DFT results

Crystal & Symmetry & System & Theory & Result \\
\hline
Cd$_2$Zn$_4$SeS$_5$ & P1 & ε_[001] = +1%, uniaxial & r²SCAN & E$_{strained}$ − E$_{unstrained}$ 0.524 meV per atom; longitudinal stress in uniaxial tension (+) or compression (−) 0.771 GPa \\
Sc$_5$Al$_2$N$_7$ & R$\bar{3}$m & (0001) plane strained biaxially by +0.5% & GGA-PBEsol & E$_{strained}$ − E$_{unstrained}$ 0.846 meV per atom; direction-averaged in-plane stress σ$_{ip}$ (positive for tension) 2.600 GPa \\
SnPtS2Se2 & P-3m1 & +2% biaxial strain in the (0001) plane, other dimensions held & r²SCAN+D3(BJ) & E$_{strained}$ − E$_{unstrained}$ 10.17 meV per atom; direction-averaged in-plane stress σ$_{ip}$ (positive for tension) 3.482 GPa \\
LuCoH$_6$ & R$\bar{3}$m & +2.25% (0001) biaxial strain, out-of-plane dimension fixed & GGA-PBEsol & E$_{strained}$ − E$_{unstrained}$ 5.091 meV per atom; direction-averaged in-plane stress σ$_{ip}$ (positive for tension) 5.132 GPa \\